Computed values

According to r2SCAN+rVV10, initially bare amorphous HfO2, after replacing 2.5 O per nm² by 2 Cl each (1.20 nm² cell) (remark: a rebuilt layer, which a real surface needn't reach; from a provisional projection; one patch of a glass that a learned potential made) has an average Cl–Hf ICOHP of added Cl bonded to 2 Hf of -3.40 eV and an ICOBI bond index of the Cl–Hf bonds, averaged over added Cl with Hf coordination number 2 of 0.51.